Calculations on gaseous c-C4H2F4 (name: 3,3,4,4-tetrafluorocyclobutene) with ωB97X-D3(BJ) yield a sum of Hirshfeld atomic charges within each CH group of 0.04 e, a Hirshfeld charge on each C atom that bears no H of 0.12 e and a Hirshfeld charge on each F atom of -0.08 e.
Calculations on gaseous c-C4H2F4⁻ (doublet, anion of: 3,3,4,4-tetrafluorocyclobutene) with ωB97X-D3(BJ) yield a sum of Hirshfeld atomic charges within each CH group of -0.25 e, a Hirshfeld charge on each C atom that bears no H of 0.05 e, a Hirshfeld charge on each F atom of -0.15 e, a Hirshfeld spin per CH unit of 0.43, a Hirshfeld spin population on each C atom that bears no H of 0.05 and a Hirshfeld spin population per F atom of 0.01.
With ωB97X-D3(BJ), we obtain for gaseous C2H2⁺ (doublet, cation of: acetylene) a sum of Hirshfeld atomic charges within each CH group of 0.50 e and a Hirshfeld spin per CH unit of 0.50.